[PBEsol] Pb4Ge3Sn (space group P3m1): cell volume per atom = 32.8 Å3/atom
[revPBE+D3(BJ)] S1 Sb4 Se2 Te3 (space group Cm), (001) in-plane biaxial strain of +2% (remark: doubtful: the gap is so narrow that the bands may be crossed or inverted): calculated band gap = 0.14 eV
[PBE] Cd2MgSeTe2 (space group P3m1): CBM effective mass = 0.08 m_e
[PBE] monoclinic lithium metatitanate, ε_biax = +2% in the (100) plane, all other strains zero (remark: doubtful): CBM effective mass = 1.88 m_e
[PBEsol] Hf2 O6 Pb1 Sr1 (space group P4/mmm): calculated band gap = 3.33 eV
[PBE] titanium monosilicide (space group Cmmm), uniaxial strain ∥ [010]: +2%: lowest zone-center optical phonon frequency (negative if imaginary) = 108.2 cm⁻¹
[PBEsol] N6 Nb5 Ti1 (space group P-6m2): formation enthalpy = -1.43 eV/atom
[SevenNet-l3i5 (machine-learned potential)] titanium orthosilicate (space group P2/c), at 16 gigapascals: cell volume per atom = 9.3 Å3/atom
[PBE] O6 Ru1 Sr2 Zr1 (space group C2/m): formation enthalpy = -2.55 eV/atom
[vdW-DF-C09] Ag1 Lu1 Te2 (space group I4/mcm): D(E) averaged from about 0.2 eV below to about 0.2 eV above EF = 0.388 states/eV per atom
[PBEsol] Cu5 Ni2 (space group C2/m), (001) in-plane biaxial strain of +3.6%: longest Cu bond length in the first coordination shell = 2.630 Å, out-of-plane strain normal to (001) = -4.441 %
[SCAN] bcc lanthanum metal: D(E) averaged from about 0.2 eV below to about 0.2 eV above EF = 2.714 states/eV per atom, avg. Fermi velocity vF = 2.998 10⁵ m/s